Calculated properties

Within rMS-RPBEl, La2AuGe (space group #38) is found to have a ΔHf of -0.9 eV atom⁻¹.
Within PBEsol, Ta6Cr2MoCo3 (space group #71) is found to have a density of states within about 0.4 eV of the Fermi energy of 0.741 states/eV per atom, a spin polarisation near the Fermi level of 21.74 %, a shear modulus (VRH average) of 93.13 GPa, an aggregate Young's modulus Y (VRH) of 247.0 GPa, a maximum local spin moment of 0.948 Bohr magnetons and a Poisson's ratio (Voigt–Reuss–Hill average) of 0.326.
Mg3SeO2 (space group Cmc21) was studied in r²SCAN, where its crystal density equals 3.359 g cm⁻³, its mean nearest-neighbor separation equals 2.074 Å, its a equals 10.85 Å, its b lattice parameter equals 6.056 Å, its c-axis lattice parameter equals 5.532 Å and its average distance from Se to its 4 nearest neighbors equals 2.623 Å.
Zr3STe5 (space group #156) was studied in rVV10, where its density of states within about 0.2 eV of the Fermi energy equals 0.288 states/eV per atom.
tin diselenide (space group #122) (-4.5% uniaxial strain along [110], other dimensions held) was studied in vdW-DF2 (remark: doubtful: it relaxed to a cell whose proportions differ from the given one's by over 8%; without LO-TO splitting), where its highest-frequency Γ mode without LO–TO splitting equals 211 cm-1.
Within PET-OMat-S (machine-learned potential), Ta5Mo (space group #12) is found to have a bulk modulus K of 196 GPa.
Rb5H4Cl (space group #71) was studied in HSE06, where its average electron effective mass equals 0.58 m_0.
Within r²SCAN, LiYTeSe (space group #160) is found to have a static εr of 20.
Within r²SCAN, Ba3BeN2O (space group #123) is found to have a lowest zone-center optical phonon frequency (negative if imaginary) of 37.19 cm-1.
Within r²SCAN, BaCaBeSb2 (space group Cmc21) (at 2 GPa) (remark: without LO-TO splitting) is found to have a highest-frequency Γ mode without LO–TO splitting of 377 cm-1.
Within r²SCAN, YAgZnAl2 (space group #107) is found to have a ρ0 × λ (∥ c) of 14.23 10⁻¹⁶ Ω m².
Within PET-MAD-S 1.6 (machine-learned potential), RbIF6 (space group #166) is found to have an elastic tensor component C44 of 6.25 GPa, a Poisson's ratio (Voigt–Reuss–Hill average) of 0.254, a speed of sound (longitudinal, polycrystalline) of 2.846 km/s, an isotropic aggregate VS of 1.634 km/s and a Debye temperature derived from elastic moduli of 208.1 K.